Calculated properties

r2SCAN+SOC gives a (1 0 1)-oriented surface of ordered Ba2.5Ca0.5Mg2 [P4/mmm] (8.4 Å thick) (remark: doubtful: it includes the strain energy of another functional's geometry) a surface energy of 0.49 J/m2. HSE06 predicts that the (10-10) surface of NaClF2 [R-3m] (6.5 Å film) (remark: doubtful: it includes the strain energy of another functional's geometry) has a surface energy of 0.27 J/m2. MS-PBEl predicts that a (11-20)-oriented surface of SnGe4Se2Te3 [R3m] (4.1 Å thick) (remark: doubtful: it includes the strain energy of another functional's geometry) has a surface energy of 0.14 J/m2. CHGNet 0.3.0+D3(BJ) (machine-learned potential) gives a (0 1 0)-oriented surface of beta-UCdO4 (14.1 Å thick) a surface energy of 0.42 J/m2.